CoSi₂(111)/InSbS₃(001) | r2SCAN+rVV10 (remark: this method failed a lab check: work of separation) | work of separation per unit area: 1.00 J/m2
hexagonal La(0001)/Lu₂SiO₅(111̄), coincidence cell 2 | r2SCAN+rVV10 (remark: this method failed a lab check: work of separation) | work of separation per unit area: 1.38 J/m2
Sr₂ZnN₂(110)/CuInS₂(101) | r2SCAN+rVV10 | work of separation per unit area: 1.44 J/m2 | d_min (film–substrate): 2.15 Å | interface dipole (ID): -2.58 eV
Pm-3m ThTe(111) on Fm-3m K2S(111) | r2SCAN+rVV10 (remark: this method failed a lab check: work of separation) | work of separation per unit area: 0.994 J/m2
BaAgP(101̄2)/Cu₂HgSiTe₄(110), coincidence cell 2 | r2SCAN+rVV10 | work of separation per unit area: 1.11 J/m2 | d_min (film–substrate): 2.20 Å | interface dipole (ID): -2.03 eV
PrB₆(111)/MoC(112̄0) | r2SCAN+rVV10 | work of separation per unit area: 3.38 J/m2 | d_min (film–substrate): 1.62 Å | work function of PrB₆ minus that of MoC: -0.189 eV
Pt(100)/FePt(101), coincidence cell 3 | r2SCAN+rVV10 | work of separation per unit area: 4.26 J/m2 | d_min (film–substrate): 2.52 Å | work function of Pt minus that of FePt: 1.07 eV
interface between Al(001) and LiF(110) | r2SCAN+rVV10 (remark: this method failed a lab check: a work of adhesion's change between two substrates) | interface separation energy: 0.410 J/m2 | work of adhesion W_ad (at most 2γ_metal): 0.411 J/m2 | Young contact angle θ_Y: 131 °